DFT results

According to LC-ωPBE, NiNb2O6 (C2/m) has a calculated band gap of 9.39 eV. Experiment gives NiNb2O6 (columbite-type orthorhombic, Pbcn) a band gap of 2.2 eV.
According to HSE06 hybrid DFT, ordered Al0.5In0.5GaS2Se (No. 1) has a calculated smallest direct gap of 1.796 eV.